Computed values

With HSE06//r2SCAN+rVV10, we obtain for the reaction HF(g) → HF(surface, split or whole) on HF-covered Ge(100), 4.7 molecules/nm² adsorbed on the clean p(2×2) buckled-dimer reconstruction (periodic surface cell, 1.28 nm² in area) (remark: r2SCAN+rVV10 missed its lab check on metals; a rebuilt layer, which a real surface needn't reach) a mean ΔE$_{rxn}$ from zero up to this coverage of -1.12 eV and an incremental reaction energy, averaged from 3.1 per nm² up to this coverage of -0.42 eV.
With HSE06 (partly with r2SCAN force constants) + T-matrix and Boltzmann transport, we obtain for iron at the aluminum position in AlN (1 × 10^20 defects per cm^3, each with charge +1 and 4 unpaired electrons, no phonon scattering by free carriers) (remark: the same calculation in r2SCAN missed its lab check on dopants that give free carriers; the defect's scattering is probably a little low; leaves out scattering by the defect's spin or reorientation) an average inverse relaxation time for phonon-defect scattering at 2 THz of 0.91 ns⁻¹, an average inverse relaxation time for phonon-defect scattering at 3 THz of 5.0 ns⁻¹, an average inverse relaxation time for phonon-defect scattering at 4 THz of 20 ns⁻¹, an average inverse relaxation time for phonon-defect scattering at 6 THz of 180 ns⁻¹, an average inverse relaxation time for phonon-defect scattering at 8 THz of 98 ns⁻¹ and an average inverse relaxation time for phonon-defect scattering at 12 THz of 120 ns⁻¹.